Simulation summary

r2SCAN meta-GGA gives Hf4TiN4 in I4/m an elongation ratio of the Wulff shape of 1, a flatness of the minimum-surface-energy crystal shape of 1.06, a Wulff area fraction of the main facet family of 58 %, an area-averaged γ of the equilibrium crystal shape (ECS) of 1.763 J/m^2, a formation energy ΔE_f for a 5 nm crystallite of -1.515 eV atom⁻¹ and a Wulff crystal sphericity of 0.83. r2SCAN meta-GGA gives the (1 0 3) surface plane of zirconium niobium carbide (ZrNb2C2) in Immm an energy of hydrogen adsorption with the regularized-restored SCAN (r²SCAN) functional of -1.06 eV, a *OH adsorption energy ΔE from r2SCAN of -2.072 eV and a r2SCAN adsorption energy of H relative to that of OH of 1.02 eV.